First-principles data

With HSE06 ΔSCF, we obtain for a Si atom (bonded to 2 H at 1.48 to 1.49 Å, 1 O at 1.64 Å and 1 Ge at 2.38 Å; bonded to the added H; 0.2 Å into the amorphous SiO2 from the Si0.75Ge0.25/SiO2 interface at the channel's lower face) at interstitial H (charge 0; spin moment 1 μB; 1.4 Å into the amorphous SiO2 from the Si0.75Ge0.25/SiO2 interface at the channel's lower face) in a stack of HfO₂ with an interfacial layer of SiO₂ on Si₀.₇₅Ge₀.₂₅(001) strained to match silicon (remark: atoms' shifts narrowly missed their lab check; one small model of the interface; the alloy is an ordered stand-in; the mean of any spin-split line; the frozen core made Si's shifts 12% too large in test molecules; includes this model's interface dipole) a Si 2p XPS peak shift towards higher binding energy from the mean peak position inside defect-free Si₀.₇₅Ge₀.₂₅ of 1.25 eV.